First-principles data

According to DFT-r2SCAN, Ba5(AsO4)3S [P21/m] has a bulk over shear modulus of 2.24, a longitudinal sound speed of 4.37 km/s, a transverse sound speed of 2.31 km/s, a mean sound speed of 2.58 km/s, a Debye temperature of 293 K and a minimum lattice thermal conductivity of 0.73 W/(m K).
According to DFT-r2SCAN, hcp lead (remark: metallic, and in good metals electrons carry most of the heat) has a bulk over shear modulus of 4.25, a longitudinal sound speed of 2.29 km/s, a transverse sound speed of 0.97 km/s, a mean sound speed of 1.10 km/s, a Debye temperature of 104 K and a minimum lattice thermal conductivity of 0.24 W/(m K). As measured, Pb (Fm-3m) has a longitudinal speed of sound of 2.2 km/s (approximate) and a transverse speed of sound of 690 m/s (polycrystal, 293 K, isotropic, unbounded solid). As measured, Pb (phase not stated) has a Debye temperature of 86 K (100 to 300 K, calorimetric, chosen to fit specific heat at 100-300 K).
At the DFT-r2SCAN level, Ca5AuGa2 [I4/mcm] (remark: metallic, and in good metals electrons carry most of the heat) shows a bulk over shear modulus of 4.92, a longitudinal sound speed of 3.41 km/s, a transverse sound speed of 1.37 km/s, a mean sound speed of 1.55 km/s, a Debye temperature of 151 K and a minimum lattice thermal conductivity of 0.37 W/(m K).
At the DFT-r2SCAN level, Ca2PtRuO6 [C2/m] shows a bulk over shear modulus of 3.28, a longitudinal sound speed of 6.25 km/s, a transverse sound speed of 2.91 km/s, a mean sound speed of 3.28 km/s, a Debye temperature of 430 K and a minimum lattice thermal conductivity of 1.3 W/(m K).
At the DFT-r2SCAN level, Rh$_{6}$HfSi$_{4}$ [No. 187] (remark: metallic, and in good metals electrons carry most of the heat) shows a bulk over shear modulus of 2.50, a longitudinal sound speed of 6.10 km/s, a transverse sound speed of 3.12 km/s, a mean sound speed of 3.49 km/s, a Debye temperature of 432 K and a minimum lattice thermal conductivity of 1.2 W/(m K).
At the DFT-r2SCAN level, InPd$_{3}$Ca$_{2}$ [No. 166] (remark: metallic, and in good metals electrons carry most of the heat) shows a bulk over shear modulus of 2.56, a longitudinal sound speed of 4.37 km/s, a transverse sound speed of 2.21 km/s, a mean sound speed of 2.48 km/s, a Debye temperature of 271 K and a minimum lattice thermal conductivity of 0.66 W/(m K).
According to DFT-r2SCAN, Mo$_{3}$KCsO$_{10}$ [No. 2] has a bulk over shear modulus of 2.06, a longitudinal sound speed of 3.02 km/s, a transverse sound speed of 1.64 km/s, a mean sound speed of 1.83 km/s, a Debye temperature of 212 K and a minimum lattice thermal conductivity of 0.53 W/(m K).
At the DFT-r2SCAN level, Ir$_{4}$TiY$_{2}$Ge$_{3}$ [No. 115] (remark: metallic, and in good metals electrons carry most of the heat) shows a bulk over shear modulus of 3.37, a longitudinal sound speed of 4.62 km/s, a transverse sound speed of 2.13 km/s, a mean sound speed of 2.40 km/s, a Debye temperature of 274 K and a minimum lattice thermal conductivity of 0.72 W/(m K).
At the DFT-r2SCAN level, Co$_{2}$SrGeAs [No. 107] (remark: metallic, and in good metals electrons carry most of the heat) shows a bulk over shear modulus of 1.39, a longitudinal sound speed of 4.54 km/s, a transverse sound speed of 2.75 km/s, a mean sound speed of 3.04 km/s, a Debye temperature of 346 K and a minimum lattice thermal conductivity of 0.82 W/(m K).
According to DFT-r2SCAN, Sc$_{2}$CaSe$_{3}$ [No. 71] (remark: metallic, and in good metals electrons carry most of the heat) has a bulk over shear modulus of 1.62, a longitudinal sound speed of 5.40 km/s, a transverse sound speed of 3.14 km/s, a mean sound speed of 3.48 km/s, a Debye temperature of 370 K and a minimum lattice thermal conductivity of 0.83 W/(m K).
According to r2SCAN+rVV10, SnAs$_{2}$Te$_{4}$ [No. 166] has a bulk over shear modulus of 1.46, a longitudinal sound speed of 3.28 km/s, a transverse sound speed of 1.96 km/s, a mean sound speed of 2.17 km/s, a Debye temperature of 210 K and a minimum lattice thermal conductivity of 0.42 W/(m K).
At the r2SCAN+U level, ZnFeO$_{4}$B [No. 26] shows a bulk over shear modulus of 2.51, a longitudinal sound speed of 7.39 km/s, a transverse sound speed of 3.77 km/s, a mean sound speed of 4.22 km/s, a Debye temperature of 589 K and a minimum lattice thermal conductivity of 1.8 W/(m K).